First-principles data

compound, space group, system, method, result
Ca2P2Se6, P21/c, "temperature: 600, carriers: electrons, doping: 19", r2SCAN, second-best-axis μn at 600 K computed with AMSET 1 cm²/Vs; POP share of the total electron scattering rate at 600 K (pure crystal) 98 %; intrinsic electron–polar-phonon scattering rate at 600 K 462.4 per ps; electron drift mobility μ computed using AMSET at a carrier density of 10¹⁹ cm⁻³ and 600 K 2 cm²/Vs; AMSET n-type conductivity at 600 K for n = 10¹⁹ cm⁻³ 3 S/cm; maximum n-type power factor along the best axis at 600 K (AMSET) 6.5 μW/(cm K²)
ordered W0.875Mo0.125, Im-3m, -, "r2SCAN, from the optical spectrum", free-carrier plasma energy 7.44 eV